crystal, space group, system, method, mean outward shift of the defect site's first shell of neighbours [Å], largest shift of a host atom [Å]
Ra₂MgMoO₆, "Fm3̄m, no. 225", "neutral radium monovacancy, supercell size: 30 atoms", r2SCAN, 0.030, 0.183